Computed values

Ba6Sr8Ni (0001) (space group R-3), 13.9-Å-thick slab by BEEF-vdW -> calculated band gap 0.0 eV
PtNiCu3 (space group Imm2) by EAM (force field) -> cell volume per atom 12 A^3/atom